Simulation summary

* the first transition state in the aqueous cleavage of the Ta-O bond of TaO(OH)2-OTaO(OH)2 (a cluster model of Ta2O5) by HF2⁻, 1 further explicit water, etchant at 1 mol/L, a path on which the metal first binds the new group; at this point: Ta-F forms: ωB97M-V/SMD//B3LYP-D4 Ta-O Wiberg bond order (bond to the leaving group) 0.94, intrinsic atomic orbital partial charge on the central tantalum atom 1.97 e, IAO atomic charge on the departing O atom -0.83 e, Ta-F WBO (bond being formed) 0.03